DFT results

[B3LYP-D4/C-PCM with no outer waters] [TiF(OH)₂(H₂O)₃] in water, octahedral, one unpaired electron: distance from the most positive H to its bonded O atom = 0.971 angstrom, zero-point vibrational energy (ZPVE) = 260.5 kJ mol⁻¹, coordination number of Ti = 6
[B3LYP-D4/C-PCM with no outer waters] [Cu(NO₃)₃(H₂O)₂]⁻(aq), square pyramidal, doublet, ligand bound by 3 O; ligand, in any protonation state: nitrate: distance from the most positive H to its bonded O atom = 0.971 angstrom, zero-point vibrational energy (ZPVE) = 255.1 kJ mol⁻¹, coordination number of Cu = 5
[B3LYP-D4/C-PCM with no outer waters] monocation [Ir(SO₄)(H₂O)₅]⁺ in water solution, octahedral, singlet, ligand bound by 1 sulfuryl O; ligand, in any protonation state: sulfate: distance from the most positive H to its bonded O atom = 0.975 angstrom, zero-point vibrational energy (ZPVE) = 390.1 kJ mol⁻¹, coordination number of Ir = 6
[B3LYP-D4/C-PCM with no outer waters] [VF₂(OH)(H₂O)₃] in water, S = 1 state in an octahedral environment: distance from the most positive H to its bonded O atom = 0.972 angstrom, zero-point vibrational energy (ZPVE) = 236.9 kJ mol⁻¹, coordination number of V = 6
[B3LYP-D4/C-PCM with no outer waters] aqueous [Pt(CH3N5)(OH)4(H2O)], octahedral, singlet, ligand bound by 1 ring N, protonated at ring N; ligand, in any protonation state: 5-aminotetrazolate: distance from the most positive H to its bonded O atom = 0.975 angstrom, zero-point vibrational energy (ZPVE) = 381.2 kJ mol⁻¹, coordination number of Pt = 6
[B3LYP-D4/C-PCM with no outer waters] aqueous [TiCl5(H2O)]²⁻, octahedral, doublet: distance from the most positive H to its bonded O atom = 0.972 angstrom, zero-point vibrational energy (ZPVE) = 77.5 kJ mol⁻¹, coordination number of Ti = 6
[B3LYP-D4/C-PCM with no outer waters] monocation [Cr(CH₃N₅)₂(OH)₂(H₂O)₂]⁺ in water solution, octahedral, quartet, ligand bound by 2 ring N, protonated at ring N ×2; ligand, in any protonation state: 5-aminotetrazolate: distance from the most positive H to its bonded O atom = 0.972 angstrom, zero-point vibrational energy (ZPVE) = 547.1 kJ mol⁻¹, coordination number of Cr = 6
[B3LYP-D4/C-PCM with no outer waters] [WF₄(OH)₂]²⁻ anion in water, S = 1 state in an octahedral environment: distance from the most positive H to its bonded O atom = 0.971 angstrom, zero-point vibrational energy (ZPVE) = 85.1 kJ mol⁻¹, coordination number of W = 6
[B3LYP-D4/C-PCM with no outer waters] [Mg(C₅H₇O₂)(OH)(H₂O)₃] in water, octahedral, singlet, ligand bound by 2 carbonyl O; ligand, in any protonation state: acetylacetonate: distance from the most positive H to its bonded O atom = 0.970 angstrom, zero-point vibrational energy (ZPVE) = 512.2 kJ mol⁻¹, coordination number of Mg = 6
[B3LYP-D4/C-PCM with no outer waters] aqueous [Zr(H3SiO4)(OH)2(H2O)3]⁺, distorted octahedral, singlet, ligand bound by 1 O, protonated at O ×3; ligand, in any protonation state: silicate: distance from the most positive H to its bonded O atom = 0.971 angstrom, zero-point vibrational energy (ZPVE) = 377.9 kJ mol⁻¹, coordination number of Zr = 6
[B3LYP-D4/C-PCM with no outer waters] monocation [RuI(H₂O)₅]⁺ in water solution, octahedral, S = 0: distance from the most positive H to its bonded O atom = 0.972 angstrom, zero-point vibrational energy (ZPVE) = 332.5 kJ mol⁻¹, coordination number of Ru = 6
[B3LYP-D4/C-PCM with no outer waters] aqueous [Ge(H3SiO4)2(OH)3]⁻, trigonal bipyramidal, singlet, ligand bound by 2 O, protonated at O ×6; ligand, in any protonation state: silicate: distance from the most positive H to its bonded O atom = 0.969 angstrom, zero-point vibrational energy (ZPVE) = 360.3 kJ mol⁻¹, coordination number of Ge = 5
[B3LYP-D4/C-PCM with no outer waters] aqueous [AsO3(C6H5O2)]²⁻, tetrahedral, singlet, ligand bound by 1 phenolic O, protonated at phenolic O; ligand, in any protonation state: catecholate: distance from the most positive H to its bonded O atom = 1.020 angstrom, zero-point vibrational energy (ZPVE) = 279.5 kJ mol⁻¹, coordination number of As = 4
[B3LYP-D4/C-PCM with no outer waters] [Ru(CH₂N₅)(CH₃N₅)(OH)₂(H₂O)₂] in water, octahedral, doublet, ligand bound by 2 ring N, protonated at ring N; ligand, in any protonation state: 5-aminotetrazolate: distance from the most positive H to its bonded O atom = 0.972 angstrom, zero-point vibrational energy (ZPVE) = 518.8 kJ mol⁻¹, coordination number of Ru = 6